r2SCAN+rVV10 predicts that Sc<sub>5</sub>SiSe<sub>4</sub> (space group I4/m, No. 87) (remark: 84% if the elements aren't told apart) has a proportion of the equilibrium particle surface occupied by the dominant facet type of 49 %.
r2SCAN+rVV10 predicts that NaTb<sub>2</sub>Mg<sub>2</sub>Zr<sub>4</sub>B<sub>10</sub> (space group P-3m1, No. 164) has a proportion of the equilibrium particle surface occupied by the dominant facet type of 64 % and an elongation of the Wulff polyhedron of 1.
DFT (r2SCAN) gives Hf<sub>3</sub>BN<sub>2</sub> (space group Immm, No. 71) (remark: 96% if the elements aren't told apart) a proportion of the equilibrium particle surface occupied by the dominant facet type of 62 %.
r2SCAN+rVV10 gives La<sub>4</sub>GeS<sub>3</sub> (space group I4/mmm, No. 139) (remark: 92% if the elements aren't told apart) a proportion of the equilibrium particle surface occupied by the dominant facet type of 63 %.
r2SCAN+rVV10 predicts that CsGe8Nb32Te32 (space group P4/m) has a proportion of the equilibrium particle surface occupied by the dominant facet type of 73 %, a Wulff shape flatness of 1, an elongation of the Wulff polyhedron of 8.3 and a ΔE<sub>f</sub> (5 nm particle) of -0.539 eV per atom.
DFT (r2SCAN) predicts that Pb2Ti3O8 (space group R-3m) has a proportion of the equilibrium particle surface occupied by the dominant facet type of 78 %, a Wulff shape flatness of 6.7, an elongation of the Wulff polyhedron of 1 and a ΔE<sub>f</sub> (5 nm particle) of -2.625 eV per atom.
DFT (r2SCAN) gives RbSc<sub>2</sub>Hf<sub>4</sub>TiN<sub>8</sub> (space group R-3m, No. 166) a proportion of the equilibrium particle surface occupied by the dominant facet type of 74 %, an elongation of the Wulff polyhedron of 1 and a Wulff crystal sphericity of 0.56.
DFT (r2SCAN) gives RbHf<sub>3</sub>N<sub>4</sub> (space group P-6m2, No. 187) a proportion of the equilibrium particle surface occupied by the dominant facet type of 63 %, an elongation of the Wulff polyhedron of 1 and a Wulff crystal sphericity of 0.71.
r2SCAN+rVV10 gives chalcopyrite CdSnAs2 (space group I-42d) (remark: 41% if the elements aren't told apart) a proportion of the equilibrium particle surface occupied by the dominant facet type of 28 %.
DFT (r2SCAN) gives KHf<sub>4</sub>Ta<sub>2</sub>Sb<sub>3</sub>S<sub>18</sub> (space group C2/m, No. 12) a proportion of the equilibrium particle surface occupied by the dominant facet type of 75 %, an elongation of the Wulff polyhedron of 1.11 and a ΔE<sub>f</sub> (5 nm particle) of -1.159 eV per atom.
DFT (r2SCAN) gives InGaTa<sub>4</sub>Te<sub>4</sub> (space group P2/m, No. 10) (remark: with most of the surface rearranged) a proportion of the equilibrium particle surface occupied by the dominant facet type of 49 %.
DFT (r2SCAN) gives Sc<sub>2</sub>Hf<sub>3</sub>GeSe<sub>10</sub> (space group P-1, No. 2) a proportion of the equilibrium particle surface occupied by the dominant facet type of 75 %, a Wulff shape flatness of 7.46, an elongation of the Wulff polyhedron of 1.02 and a ΔE<sub>f</sub> (5 nm particle) of -1.423 eV per atom.
r2SCAN+rVV10 predicts that RbHf<sub>2</sub>Zr<sub>2</sub>N<sub>5</sub> (space group R-3m, No. 166) has a proportion of the equilibrium particle surface occupied by the dominant facet type of 53 %, an elongation of the Wulff polyhedron of 1, a Wulff crystal sphericity of 0.71 and a ΔE<sub>f</sub> (5 nm particle) of -1.637 eV per atom.
r2SCAN+rVV10 predicts that InSbTe<sub>3</sub> (space group Pnma, No. 62) has a proportion of the equilibrium particle surface occupied by the dominant facet type of 50 % and an elongation of the Wulff polyhedron of 1.27.
DFT (r2SCAN) gives KTa<sub>2</sub>W<sub>2</sub>N<sub>5</sub> (space group P-6m2, No. 187) a proportion of the equilibrium particle surface occupied by the dominant facet type of 64 %, an elongation of the Wulff polyhedron of 1, a Wulff crystal sphericity of 0.73 and a ΔE<sub>f</sub> (5 nm particle) of -0.727 eV per atom.
DFT (r2SCAN) predicts that RbLa<sub>3</sub>Hf<sub>4</sub>Sb<sub>2</sub>Te<sub>2</sub>O<sub>24</sub> (space group P1, No. 1) has a proportion of the equilibrium particle surface occupied by the dominant facet type of 21 %.
DFT (r2SCAN) predicts that CsNaCa<sub>6</sub>Ge<sub>2</sub>As<sub>2</sub> (space group P2/m, No. 10) has a proportion of the equilibrium particle surface occupied by the dominant facet type of 73 %, a Wulff shape flatness of 5.04, an elongation of the Wulff polyhedron of 1.04 and a ΔE<sub>f</sub> (5 nm particle) of -0.773 eV per atom.
DFT (r2SCAN) gives Co<sub>2</sub>FeTl (space group Cmcm, No. 63) (remark: 58% if the elements aren't told apart) a proportion of the equilibrium particle surface occupied by the dominant facet type of 41 %.
DFT (r2SCAN) gives Ta<sub>18</sub>Nb<sub>8</sub>HgBi<sub>4</sub> (space group P4/mmm, No. 123) (face: (1 1 0)) a proportion of the equilibrium particle surface occupied by the dominant facet type of 89 %, a Wulff shape flatness of 14.73, an elongation of the Wulff polyhedron of 1, a Wulff crystal sphericity of 0.35 and a contribution of {110} to the surface area of the equilibrium crystal shape (ECS) of 3 %.
r2SCAN+rVV10 predicts that RbNaLi6Si8O20 (space group C2/m) has a proportion of the equilibrium particle surface occupied by the dominant facet type of 59 %, a Wulff shape flatness of 3.33, an elongation of the Wulff polyhedron of 1.12, a Wulff crystal sphericity of 0.70 and a ΔE<sub>f</sub> (5 nm particle) of -2.728 eV per atom.
r2SCAN+rVV10 gives Rb<sub>2</sub>Ca<sub>3</sub>Si<sub>4</sub>Te<sub>4</sub>O<sub>24</sub> (space group R-3, No. 148) a proportion of the equilibrium particle surface occupied by the dominant facet type of 73 %.